First-principles data

Task: estimate the r2SCAN result for Ba2PdPt3Al4 (#115).
Answer: interband ε2 (3 eV) 4.5 and interband ε2 (5 eV) 5.2

Q: What does r2SCAN give for nickel carbide (#167)?
A: The interband ε2 (0.5 eV) is 94, the interband ε2 (0.75 eV) is 45, the interband ε2 (1 eV) is 31, the interband ε2 (1.25 eV) is 26, the interband ε2 (1.5 eV) is 21 and the interband ε2 (2 eV) is 16.

Task: estimate the r2SCAN result for Ti2Rh9Pd (P4/mmm).
Answer: interband ε2 (0.5 eV) 151, interband ε2 (0.75 eV) 106, interband ε2 (1 eV) 77, interband ε2 (1.25 eV) 60, interband ε2 (1.5 eV) 44 and interband ε2 (2 eV) 40

Task: estimate the r2SCAN result for AgSeF6 (#225).
Answer: interband ε2 (0.5 eV) 0.00, interband ε2 (0.75 eV) 0.00, interband ε2 (1 eV) 0.10, interband ε2 (1.25 eV) 1.8, interband ε2 (1.5 eV) 6.1 and interband ε2 (2 eV) 0.23

Task: estimate the r2SCAN+rVV10 result for BaMgSnSb2 (#36).
Answer: interband ε2 (0.5 eV) 0.70, interband ε2 (0.75 eV) 4.2, interband ε2 (1 eV) 21, interband ε2 (1.25 eV) 31, interband ε2 (1.5 eV) 18 and interband ε2 (2 eV) 17

Task: estimate the r2SCAN result for Ca2LaAg3 (P4/mmm).
Answer: interband ε2 (0.5 eV) 73, interband ε2 (0.75 eV) 44, interband ε2 (1 eV) 22, interband ε2 (1.25 eV) 13, interband ε2 (1.5 eV) 9.9 and interband ε2 (2 eV) 8.2

Q: What does r2SCAN give for LaWGe3 (#194)?
A: The interband ε2 (3 eV) is 23 and the interband ε2 (5 eV) is 12.

Q: What does r2SCAN give for HfTa3Cr8 (#156)?
A: The interband ε2 (0.5 eV) is 55, the interband ε2 (0.75 eV) is 57, the interband ε2 (1 eV) is 41, the interband ε2 (1.25 eV) is 34, the interband ε2 (1.5 eV) is 37 and the interband ε2 (2 eV) is 38.

Task: estimate the r2SCAN result for TmRuGe (Pnma).
Answer: interband ε2 (3 eV) 14 and interband ε2 (5 eV) 8.9

Task: estimate the r2SCAN result for La2IrGa3 (#69).
Answer: interband ε2 (3 eV) 11 and interband ε2 (5 eV) 8.4

Q: What does r2SCAN give for Ti4PdN2 (#63)?
A: The interband ε2 (0.5 eV) is 61, the interband ε2 (0.75 eV) is 46, the interband ε2 (1 eV) is 42, the interband ε2 (1.25 eV) is 30, the interband ε2 (1.5 eV) is 26 and the interband ε2 (2 eV) is 18.

Task: estimate the r2SCAN result for TiVMoIr (#216).
Answer: interband ε2 (0.5 eV) 69, interband ε2 (0.75 eV) 55, interband ε2 (1 eV) 32, interband ε2 (1.25 eV) 57, interband ε2 (1.5 eV) 79 and interband ε2 (2 eV) 32

Task: estimate the r2SCAN result for Pt3Bi2Sb (Cmcm).
Answer: interband ε2 (3 eV) 10 and interband ε2 (5 eV) 7.7

Task: estimate the r2SCAN result for Zr2TiIr2In3 (Amm2).
Answer: interband ε2 (3 eV) 17 and interband ε2 (5 eV) 11

Q: What does r2SCAN give for ScRhZn2 (I4/mmm)?
A: The interband ε2 (3 eV) is 22 and the interband ε2 (5 eV) is 5.9.

Q: What does r2SCAN give for YAu5 (#216)?
A: The interband ε2 (0.5 eV) is 118, the interband ε2 (0.75 eV) is 53, the interband ε2 (1 eV) is 23, the interband ε2 (1.25 eV) is 19, the interband ε2 (1.5 eV) is 21 and the interband ε2 (2 eV) is 18.